Computed values

PuOF(100) surface (space group P4/nmm), thickness t = 3.9 Å
functional: DFT (r2SCAN)
remark: doubtful: it includes the strain energy of another functional's geometry
specific surface energy: 0.78 J/m²

ZnBF₅ (space group C2/c), Au_Zn center, 1/4 substitution
functional: RS-DDH
calculated highest occupied to lowest unoccupied eigenvalue gap: 6.683 eV
total spin moment ms of the cell: 1 μB
largest local spin magnetic moment μ_spin: 0.650 μB

PdBaAs, slab model of the (11-20) surface, thickness ~9 Å, Ni replacing the outermost Pd atoms
functional: DFT (r2SCAN)
density of states within about 0.2 eV of the Fermi energy: 0.921 states/eV per atom

MoTi₅N₆ (space group I4/mmm)
functional: DFT (PBEsol)
volume: 11.4 Å³/atom

Sc4SiGe3O14 (space group P1)
functional: DFT (r2SCAN)
me*: 2.68 mₑ

Sr3Pd8Au (space group C2/m), neutral Sr-on-Pd antisite (7-fold site), 36-atom cell
functional: r2SCAN+SOC
density of states within about 0.4 eV of the Fermi energy: 0.459 states/eV per atom

RuMo₂Te₄ (space group P1)
functional: M06
calculated maximum gap around the Fermi energy: 1.355 eV
calculated highest occupied to lowest unoccupied eigenvalue gap: 1.355 eV

ZnSrOTe (space group P6₃mc)
functional: hybrid DFT (HSE06)
formation enthalpy: -1.74 eV atom⁻¹

FeMo₂Ta₃(110) surface (space group P4/mmm), thickness t = 8.9 Å
functional: hybrid DFT (HSE06)
net magnetization: 0.25 μ_B/atom

TiScMgS₄ (space group Imma)
functional: PBEsol+DMFT
largest persistent d-electron local moment in the paramagnet: 0.816 μB
largest instantaneous d-shell magnetic moment: 1.522 μB

NiO (space group R-3m), Ge_O center, 1/32 substitution
functional: DFT-LDA
total spin moment ms of the cell: 0.000 μB
largest local spin magnetic moment μ_spin: 1.243 μB

NiCoY₆Te₂ (space group Pm)
functional: BEEF-vdW
density of states within about 0.4 eV of the Fermi energy: 0.909 states/eV per atom

Ga2AlSb3 (space group P31m)
functional: DFT (PBEsol)
calculated highest occupied to lowest unoccupied eigenvalue gap: 0.118 eV

Y₂RbCsSe₄(11-20) surface (space group P-6m2), thickness t = 4.2 Å
functional: DFT (PBEsol)
specific surface energy: 0.40 J/m²

Ag₃AsO₄ (space group P-1), N_O center (2-fold site), 1/16 substitution
functional: hybrid DFT (HSE06)
remark: doubtful
total spin moment ms of the cell: 1 μB

Hf4Zr4Ir4CoNi3 (space group P-43m)
functional: DFT (r2SCAN)
volume: 17.0 Å³/atom